DFT results

Calculations on the etch step (*Si)Si(OH)3 + HF(g) → *SiH + SiF(OH)3(g) (HF breaking the last Si-Si back bond; once the site has reacted with 2 H2O) on Si(110), with one H on each top Si atom (1.25 nm² cell) with r2SCAN+rVV10 yield a Si-F distance at the transition state (a bond that the reaction forms) of 2.31 Å, a Si-H distance at the transition state (a bond that the reaction forms) of 2.09 Å, a scissile F–H bond length in the transition structure of 1.02 Å and a TS bond distance of the Si–Si bond cleaved in the reaction of 3.28 Å.